{"formula": "beta-Ga₂O₃", "case": "Be_Ga, charge -1, on the Ga site with 4 O at 1.84 to 1.87 Å, atom: O with 1 Be at 1.68 Å and 2 Ga at 1.92 Å, 1.7 Å from the defect", "xc": "HSE06 ΔSCF on r²SCAN geometries", "remark": "such values missed their lab check", "O 1s core-level shift relative to the same site in the perfect crystal [eV]": -0.96, "ΔEB(O 1s) relative to the perfect-crystal O site average [eV]": -1.19}